First-principles data

1. breakdown of Mo(PF₂)₂(PF₃) already adsorbed on molybdenum (110) into Mo(PF₂)(PF₃)* and PF₂*: rev-vdW-DF2 (remark: this method missed its lab check; a ligand is bound by another atom than usual; further bonds break past the saddle) activation energy from the adsorbed reactant 0.67 eV
2. O₃(a) → O₂(a) + O(a) on the Rh(111) surface with a preadsorbed oxygen density of 6.0 atoms/nm², 1.01 nm² surface supercell: optB88-vdW//rev-vdW-DF2 (remark: the same calculation in rev-vdW-DF2 missed its lab check on clean surfaces' barriers; an adsorbed state may be short-lived; it may split as it lands) activation energy from the adsorbed reactant 0.02 eV
3. bond scission of adsorbed CH₂CHC(O)CHC that gives CHCHC(O)CHC* and H* on ruthenium (0001): rev-vdW-DF2 (remark: this method missed its lab check) activation energy from the adsorbed reactant 0.43 eV
4. the reaction Mo(CH3NCH2)(N(CH3)2)3* → Mo(N(CH3)2)3* + CH3NCH2* on Mo/N-terminated β-Mo2N(001): optB88-vdW//rev-vdW-DF2 (remark: the same calculation in rev-vdW-DF2 missed its lab check) activation energy from the adsorbed reactant 0.48 eV
5. the reaction SiHCl* → SiCl* + H* on Mo/Si-terminated tetragonal MoSi2(110): r²SCAN+rVV10//rev-vdW-DF2 (remark: the same calculation in rev-vdW-DF2 missed its lab check; the path may rise further; the barrier may be far too high, as the path may not begin at the reactant's lowest pose; only an estimate, as no saddle converged) activation energy from the adsorbed reactant 0.61 eV
6. CH₂OH* dissociation to CHOH* + H* on the RhAl(110) surface exposing both Al and Rh: optB88-vdW//rev-vdW-DF2 (remark: the same calculation in rev-vdW-DF2 missed its lab check) activation energy from the adsorbed reactant 0.77 eV
7. reaction Ti(CH3CH(CH3)O)2* → Ti(CH3CH(CH3)O)(CH3C(CH3)O)* + H* on Si-terminated C54-TiSi2(111): r²SCAN+rVV10//rev-vdW-DF2 (remark: the same calculation in rev-vdW-DF2 missed its lab check; the barrier may be too low, as DFT didn't follow the whole path) activation energy from the adsorbed reactant 1.24 eV
8. SiHF₃* dissociation to SiHF₂* + F* on the NiSi(111) surface exposing both Ni and Si: r²SCAN+rVV10//rev-vdW-DF2 (remark: the same calculation in rev-vdW-DF2 missed its lab check) activation energy from the adsorbed reactant 0.79 eV, apparent activation energy relative to the gas-phase reactant 0.51 eV
9. CH₃CH(CH₃)NCHCH₃* → CH₃CH(CH₃)NCCH₃* + H* on the Al-terminated θ-CuAl₂(001) surface: r²SCAN+rVV10//rev-vdW-DF2 (remark: the same calculation in rev-vdW-DF2 missed its lab check) activation energy from the adsorbed reactant 1.16 eV, apparent activation energy relative to the gas-phase reactant -1.23 eV
10. reaction Ti(N(CH3)2)(Cp)* → Ti(N(CH3)2)* + (Cp)* on Si-terminated TiSi(210) (axes b < c < a): rev-vdW-DF2 (remark: this method missed its lab check) activation energy from the adsorbed reactant 2.16 eV
11. cleavage of CHCHCHCCH* into CHCHCCH* and CH* on IrSi(011) terminated by Si (axis convention b < a < c): RPBE//rev-vdW-DF2 activation energy from the adsorbed reactant 1.53 eV
12. bond scission of adsorbed CNC(CH₃)(O)NC that gives CNC(CH₃)NC* and O* on nickel (111): rev-vdW-DF2 (remark: this method missed its lab check) activation energy from the adsorbed reactant 0.15 eV
13. dissociation of adsorbed SiICH₂CHCH₂ into adsorbed SiCH₂CHCH₂ and an adsorbed I atom on Si-terminated PtSi(011) (axes b < a < c): optB88-vdW//rev-vdW-DF2 (remark: the same calculation in rev-vdW-DF2 missed its lab check) activation energy from the adsorbed reactant 0.46 eV
14. the reaction cyclo[CH(SiI3)CHCHCHCH]* → cyclo[CH(SiI2)CHCHCHCH]* + I* on Si-terminated CoSi2(111): rev-vdW-DF2 (remark: this method missed its lab check) activation energy from the adsorbed reactant 0.69 eV, apparent activation energy relative to the gas-phase reactant -0.45 eV
15. reaction tmm* → CH2C(CH)CH2* + H* on Al-terminated RuAl(100), tmm: trimethylenemethane: rev-vdW-DF2 (remark: this method missed its lab check) activation energy from the adsorbed reactant 1.56 eV
16. the reaction CH3CH2CH* → CH3CH2C* + H* on Al-terminated γ-TiAl(110): r²SCAN+rVV10//rev-vdW-DF2 (remark: the same calculation in rev-vdW-DF2 missed its lab check; the slab's lower magnetic state isn't used) activation energy from the adsorbed reactant 0.45 eV
17. bond scission of adsorbed CH₃C(O)CC(CH₂)O that gives CH₃C(O)CC(CH)O* and H* on iridium (211): RPBE//rev-vdW-DF2 activation energy from the adsorbed reactant 0.81 eV
18. the reaction Ni(CH3N(CH2)CH2CH2N(CH3)CH3)Cl2* → NiCl2* + CH3N(CH2)CH2CH2N(CH3)CH3* on Al/Ni-terminated NiAl(110): r²SCAN+rVV10//rev-vdW-DF2 (remark: the same calculation in rev-vdW-DF2 missed its lab check; the barrier may be far too high, as the path may not begin at the reactant's lowest pose) activation energy from the adsorbed reactant 0.70 eV
19. bond scission of adsorbed CH₃C(CH₂)O that gives CH₃C(CH)O* and H* on copper (111): rev-vdW-DF2 (remark: this method missed its lab check) activation energy from the adsorbed reactant 1.10 eV
20. reaction Ni(CH3NC(CH2)NCH3)(Me-amd)* → Ni(Me-amd)* + CH3NC(CH2)NCH3* on Si-terminated NiSi2(111), Me-amd: N,N'-dimethylacetamidinate: rev-vdW-DF2 (remark: this method missed its lab check) activation energy from the adsorbed reactant 0.14 eV